Computed values

Compound, Case, Functional, Remark, Result
amorphous oxide of Ga and Zn in the atomic ratio 1:1, "O atom (neighbours Ga at 1.83 Å (which has 4 O), Zn at 1.88 Å (3 O), Zn at 2.02 Å (4 O); 2.81 Å from the defect) at an O vacancy (charge +1; the missing O was bonded to 2 Ga and 1 Zn; nearest metals Zn at 1.5 Å, Ga at 1.8 Å, Ga at 3.0 Å, Ga at 3.1 Å and Ga at 3.3 Å)", DFT-r2SCAN, a learned potential made the glass; this form is never the stable one in HSE06, net s spin on the atom (in its PAW sphere) 0.010 electrons; net p spin on the atom (in its PAW sphere) 0.095 electrons
H2 adsorbed on Ru(0001) precovered with 0.6 cymene per nm², "1.59 nm² cell, cymene: p-cymene", r²SCAN+rVV10//rev-vdW-DF2, the same calculation in rev-vdW-DF2 missed its lab check on clean surfaces, adsorption energy (negative if bound) -0.64 eV
the gas-phase silylation NbF5 + Si2Cl6 → Nb(SiCl3)F4 + SiCl3F, -, ωB97M-V//ωB97X-D3(BJ), -, Eckart tunneling factor at the highest transition state (100 °C) 1; Eckart tunneling factor at the highest transition state (200 °C) 1; Eckart tunneling factor at the highest transition state (300 °C) 1; Eckart tunneling factor at the highest transition state (400 °C) 1
Cu at the Σ7 (321)[-111] symmetric tilt grain boundary in bcc Mo, one solute atom per 0.93 nm², DFT-r2SCAN, this method missed its lab check, segregation energy from a substitutional site in bulk Mo (negative if bound) (most stable site) -1.02 eV